Calculated properties

compound; system; method; remark; result
melt-quenched amorphous InGaZnO4 (quench rate 270 K/ps); "Zn atom (neighbours O at 1.89, 1.90, 1.95 and 2.27 Å; nearest metal Zn at 2.97 Å; 2.9 Å from the defect) at interstitial H (charge +1; as a hydroxyl; nearest metals Ga at 2.4 Å, Zn at 2.5 Å, Zn at 2.6 Å, In at 2.9 Å and Zn at 2.9 Å)"; HSE06 ΔSCF on r2SCAN geometries; "not checked against measurements; a learned potential made the glass; includes a lasting rearrangement of the glass; without the cell's charged background, about 0.2 eV higher per unit of positive charge"; Zn 2p BE shift vs. mean Zn BE of the defect-free film 0.20 eV
ZnO; sodium dopant on a zinc site neighboring an oxygen vacancy defect (NaZn–VO), charge -1, atom: Zn with 3 O at 2.01 to 2.03 Å and 2 Zn at 2.72 to 2.73 Å, 1.7 Å from the defect; HSE06 ΔSCF on r2SCAN geometries; such values missed their lab check, which had only other elements; Zn 2p XPS chemical shift relative to the defect-free host -0.11 eV
amorphous phase of In-Ga-Zn-O with 4:2:3 cation stoichiometry; "Zn atom (neighbours O at 1.90, 1.98 and 2.03 Å; H at 1.82 Å; nearest metal Zn at 3.02 Å; 1.82 Å from the defect) at an O vacancy holding one H (charge +1; as H on metal; the missing O was bonded to 2 In and 2 Zn; nearest metals Zn at 1.8 Å, Zn at 1.9 Å, In at 2.0 Å, In at 2.6 Å and In at 3.7 Å)"; r2SCAN ΔSCF; "not checked against measurements; a learned potential made the glass; without the cell's charged background, about 0.2 eV higher per unit of positive charge"; Zn 2p BE shift vs. mean Zn BE of the defect-free film 0.32 eV
amorphous phase of In-Ga-Zn-O with 1:1:4 cation stoichiometry; "Zn atom (with a share of the trapped electrons; neighbours O at 2.03, 2.03 and 2.04 Å; nearest metal Zn at 2.67 Å; 1.66 Å from the defect) at an O vacancy holding one H (charge -1; as H on metal; the missing O was bonded to 1 Ga and 2 Zn; nearest metals Zn at 1.6 Å, Zn at 1.7 Å, Zn at 2.1 Å, Zn at 2.2 Å and Zn at 3.3 Å)"; r2SCAN ΔSCF; "not checked against measurements; a learned potential made the glass; it may ionize in a larger cell; metals trap two of the electrons, and in HSE06 such forms are almost never as stable as charge +1; includes a lasting rearrangement of the glass; without the cell's charged background, about 0.2 eV higher per unit of positive charge"; Zn 2p BE shift vs. mean Zn BE of the defect-free film -0.01 eV
amorphous Al2O3/amorphous InGaZn4O7 heterostructure; "Zn atom (bonded to 3 O at 1.86 to 1.93 Å; 3.3 Å from the defect's centre; 1.6 Å into the amorphous InGaZn4O7 from the interface) at an O vacancy with 2 N in place of 2 O beside it (charge 0; 1.3 Å into the amorphous Al2O3 from the interface) in a stack"; HSE06 ΔSCF; "atoms' shifts narrowly missed their lab check; one small model of the interface; includes a wider rearrangement of the stack; atoms move off their sites"; Zn 2p binding energy shift with respect to the same atom without the defect 0.36 eV
amorphous indium-zinc oxide (1:1 In:Zn); "Zn atom (with a share of the trapped electrons; neighbours O at 1.98, 2.06 and 2.10 Å; nearest metal Zn at 2.62 Å; 4.12 Å from the defect) at interstitial H (charge -1; as a hydroxyl; nearest metals Zn at 2.0 Å, In at 2.4 Å, In at 2.7 Å, In at 2.7 Å and In at 3.0 Å)"; LAK ΔSCF on r2SCAN geometries; "not checked against measurements; a learned potential made the glass; metals trap two of the electrons, and in HSE06 such forms are almost never as stable as charge +1; without the cell's charged background, about 0.2 eV higher per unit of positive charge"; Zn 2p BE shift vs. mean Zn BE of the defect-free film 0.10 eV
amorphous indium-zinc oxide (1:3 In:Zn); "Zn atom (neighbours O at 1.92, 1.93 and 2.02 Å; H at 1.60 Å; nearest metal Zn at 2.64 Å; 1.6 Å from the defect) at an O vacancy holding two H (charge +2; as one H on metal and a hydroxyl; the missing O was bonded to 2 In and 2 Zn; nearest metals Zn at 1.8 Å, Zn at 2.3 Å, In at 2.5 Å, In at 2.6 Å and Zn at 2.8 Å)"; LAK ΔSCF on r2SCAN geometries; "not checked against measurements; a learned potential made the glass; without the cell's charged background, about 0.2 eV higher per unit of positive charge"; Zn 2p BE shift vs. mean Zn BE of the defect-free film 0.27 eV
amorphous phase of In-Ga-Zn-O with 1:2:1 cation stoichiometry; "Zn atom (with a share of the trapped electrons; neighbours O at 1.97, 1.97 and 2.20 Å; nearest metal Zn at 2.47 Å; 3.68 Å from the defect) at interstitial H (charge -1; as a hydroxyl; nearest metals Ga at 2.5 Å, Ga at 2.6 Å, Ga at 2.6 Å, In at 2.7 Å and Ga at 3.4 Å)"; HSE06 ΔSCF on r2SCAN geometries; "not checked against measurements; a learned potential made the glass; metals trap two of the electrons, and in HSE06 such forms are almost never as stable as charge +1; includes a lasting rearrangement of the glass; without the cell's charged background, about 0.2 eV higher per unit of positive charge"; Zn 2p BE shift vs. mean Zn BE of the defect-free film -0.40 eV
amorphous gallium-zinc oxide (2:1 Ga:Zn); "Zn atom (with a share of the trapped electrons; neighbours O at 1.93, 2.02 and 2.13 Å; nearest metal Ga at 2.35 Å; 3.72 Å from the defect) at interstitial H (charge -1; as a hydroxyl; nearest metals Ga at 2.4 Å, Zn at 2.4 Å, Ga at 2.7 Å, Ga at 2.9 Å and Ga at 2.9 Å)"; r2SCAN ΔSCF; "not checked against measurements; a learned potential made the glass; metals trap two of the electrons, and in HSE06 such forms are almost never as stable as charge +1; includes a lasting rearrangement of the glass; without the cell's charged background, about 0.2 eV higher per unit of positive charge"; Zn 2p BE shift vs. mean Zn BE of the defect-free film -0.15 eV
amorphous gallium-zinc oxide (1:5 Ga:Zn); "Zn atom (neighbours O at 1.83, 1.92 and 2.06 Å; nearest metal Zn at 2.81 Å), pristine, quenched model 1"; HSE06 ΔSCF on r2SCAN geometries; "not checked against measurements; a learned potential made the glass"; Zn 2p BE shift vs. mean Zn BE of the defect-free film 0.89 eV
amorphous phase of In-Ga-Zn-O with 2:1:2 cation stoichiometry; "Zn atom (with a share of the trapped electrons; neighbours O at 1.94, 2.01 and 2.03 Å; nearest metal In at 2.53 Å; 4.33 Å from the defect) at interstitial H (charge -1; as a hydroxyl; nearest metals Zn at 2.6 Å, In at 2.7 Å, In at 2.7 Å, Zn at 2.9 Å and In at 2.9 Å)"; HSE06 ΔSCF on r2SCAN geometries; "not checked against measurements; a learned potential made the glass; it may ionize in a larger cell; metals trap two of the electrons, and in HSE06 such forms are almost never as stable as charge +1; without the cell's charged background, about 0.2 eV higher per unit of positive charge"; Zn 2p BE shift vs. mean Zn BE of the defect-free film -0.69 eV
amorphous phase of In-Ga-Zn-O with 4:1:1 cation stoichiometry; "Zn atom (neighbours O at 1.87, 1.95, 1.96 and 2.09 Å; nearest metal In at 2.94 Å), pristine, quenched model 4"; HSE06 ΔSCF on r2SCAN geometries; "not checked against measurements; a learned potential made the glass"; Zn 2p BE shift vs. mean Zn BE of the defect-free film 0.31 eV